First-principles data

| Crystal | Symmetry | Functional | Result |
|---|---|---|---|
| monoclinic YAu5 | Cm | r2SCAN | interband ε2 (0.5 eV) 137; interband ε2 (0.75 eV) 49; interband ε2 (1 eV) 22; interband ε2 (1.25 eV) 17; interband ε2 (1.5 eV) 20; interband ε2 (2 eV) 17 |
| monoclinic Sc3Zn7Ga4 | C2/m | r2SCAN | interband ε2 (3 eV) 18; interband ε2 (5 eV) 9.0 |
| monoclinic La3Y2Ir2 | C2/m | r2SCAN | interband ε2 (0.5 eV) 66; interband ε2 (0.75 eV) 53; interband ε2 (1 eV) 44; interband ε2 (1.25 eV) 31; interband ε2 (1.5 eV) 23; interband ε2 (2 eV) 14 |
| orthorhombic La6MgAl5 | Cmmm | r2SCAN | interband ε2 (0.5 eV) 20; interband ε2 (0.75 eV) 21; interband ε2 (1 eV) 35; interband ε2 (1.25 eV) 47; interband ε2 (1.5 eV) 39; interband ε2 (2 eV) 22 |
| orthorhombic BaNiZn2 | Cmcm | r2SCAN | interband ε2 (3 eV) 8.1; interband ε2 (5 eV) 4.5 |
| orthorhombic TiTa2V2B6 | Cmmm | r2SCAN | interband ε2 (3 eV) 16; interband ε2 (5 eV) 11 |
| hexagonal Zr6RhAl2 | P-62m | r2SCAN | interband ε2 (3 eV) 15; interband ε2 (5 eV) 9.2 |
| tetragonal Mn2FeAl3 | P4/mmm | r2SCAN | interband ε2 (3 eV) 10; interband ε2 (5 eV) 10 |